crystal  symmetry  functional  remark  magnetic moment [μB per atom]
TiMn6Al5  Immm, orthorhombic  r2SCAN  -  1.5
YAg16Ga8Al7Te32  I-4, tetragonal  HSEsol  -  0.0
SrNdAlO4  Cmcm, orthorhombic  HSE06  4f moments left out  0.0
YPd5Ga2  I4/mmm, tetragonal  r2SCAN  -  0.0
URhGa5  P4/mmm, tetragonal  r2SCAN  -  0.0
Sr2Sb  I4/mmm, tetragonal  r²SCAN+rVV10  -  0.0
MnBe7Sn8Sb16  I-4, tetragonal  r2SCAN  -  0.0
KAlSi3O8  P-1, triclinic  r2SCAN  -  0.0